compound, space group, system, experimental value, functional, remark, result
Ru2La5, C2/c, "(001) surface, half a layer of La termination above La and La", -, r²SCAN, -, surface energy 0.86 J/m2
CoFe5, Cmmm, "(110) surface, half a layer of Fe termination above Fe, Fe and Co", -, r²SCAN, -, surface energy 2.67 J/m2
CaGe4O9, C2, "V_O⁰ defect, O-rich chemical potential, lattice site 4c, frac. coords. [0.2, 0.42, 0.49]", -, r²SCAN, -, formation energy 3.56 eV
orthorhombic BaCO3, Pnma, K_Ba defect, -, DD-RSH-CAM, further charges may be stable, transition level above valence band (0/-1) 2.12 eV; transition level below conduction band (0/-1) 6.98 eV
ordered AlSb0.25As0.75, P-43m, "(110) surface, Al2As2 termination above Al2SbAs, from the bulk band edges", -, r2SCAN+rVV10, -, electron affinity 4.28 eV
α-quartz SiO2, -, V_O-B_Si pair, -, PBE0, -, binding energy (positive if they attract) (B_Si(-1) + v_O(+2) → B_Si–v_O(+1)) 4.80 eV; binding energy (positive if they attract) (B_Si(0) + v_O(0) → B_Si–v_O(0)) 3.18 eV; binding energy (positive if they attract) (B_Si(-1) + v_O(0) → B_Si–v_O(-1)) -0.16 eV
Si-I, -, Te_Si-As_Si pair, -, r²SCAN, -, binding energy (positive if they attract) (As_Si(+1) + Te_Si(+1) → As_Si–Te_Si(+2)) -0.24 eV; binding energy (positive if they attract) (As_Si(+1) + Te_Si(0) → As_Si–Te_Si(+1)) 0.55 eV
ordered In0.5Al0.5P, P-4m2, Cr_In defect, -, HSE, -, transition level above valence band (+1/0) 0.20 eV; transition level below conduction band (+1/0) 2.07 eV; transition level above valence band (0/-1) 1.04 eV; transition level below conduction band (0/-1) 1.23 eV; transition level above valence band (-1/-2) 2.16 eV; transition level below conduction band (-1/-2) 0.11 eV
Ga2O3, -, "Si migration by the interstitial mechanism, β-phase, charge +4", -, HSE, "In r2SCAN a form with the displaced host atom further from the guest, or the host further rearranged, lies up to 0.2 eV below the lowest compact form; this method missed its lab check", migration barrier (along [0 0 1]) 1.27 eV
galena (PbS), Fm-3m, "(210) surface, ending in half a plane of PbS over PbS, from the bulk band edges", PbS (Fm-3m): ionisation energy 5 eV (photoemission threshold), HSE, -, ionization potential 4.43 eV
BaYAgSe3, Cmcm, "Mg on Y's site, in the growth that favours it most", -, r2SCAN+rVV10 with HSE06 band edges, -, formation energy with Fermi level at valence band top (charge 0) 1.10 eV; formation energy with Fermi level at valence band top (charge -1) 1.13 eV
L12 SnPt3, Pm-3m, "(110) surface, half a layer of PtSn termination above 2 Pt", -, r²SCAN, -, tensile surface stress averaged over directions 2.4 N/m